crystal, system, theory, remark, I_IR per cell (E ⊥ surface) [km/mol]
OH-terminated α-cristobalite SiO2(101) with 4.9 single Si-OH groups per nm², "band of the umbrella of CH3 bonded to Si (3 modes per cell) at the reacting site before the step O-SiMe3* + ZrCl4 → O-ZrCl3* + SiMe3Cl (earlier: SiMe3(NMe2) binds at O-H and loses NMe2 as HNMe2), slab model with a cell area of 1.6 nm²", PBEsol, not checked against measurements, 20